Calculated properties

Crystal & Space group & System & Functional & Remark & Ionization potential (IP) [eV] \\
\hline
GeBi2Te4 & R3m & sheet, 2 layers & r²SCAN+rVV10 & doubtful & 5.5 \\